DFT results

Formula; Symmetry; Case; Functional; Remark; Reduction of the lattice thermal conductivity at 300 K [%]; Added thermal resistivity at 300 K [m K/kW]
c-BN; -; Cl_N center, neutral, 1e20 defects/cm³; r²SCAN + T-matrix and Boltzmann transport; this method missed its lab check; 56; 1.6
4H-SiC; P63mc; Ir on C's site, 4H polytype, quasi-cubic (k) C site, charge -1, Ir relaxed off the site, no free-carrier scattering, 1e20 defects/cm³, averaged over directions; r²SCAN + T-matrix and Boltzmann transport; "this method missed its lab check on dopants that give free carriers; the defect's scattering is probably a little low"; 74; 6.6
MgO; #225; As_i center, charge -1, no free-carrier scattering, 1e20 defects/cm³; r²SCAN + T-matrix and Boltzmann transport; "this method missed its lab check on dopants that give free carriers; the defect's scattering is probably a little low"; 47; 17
zincblende GeSi; -; Fe_Si center, ordered model, charge -2, 4 unpaired electrons, no free-carrier scattering, 1e20 defects/cm³; r²SCAN + T-matrix and Boltzmann transport; "this method missed its lab check on dopants that give free carriers; leaves out scattering by the defect's spin or reorientation; the real, disordered material conducts heat much less well"; 63; 13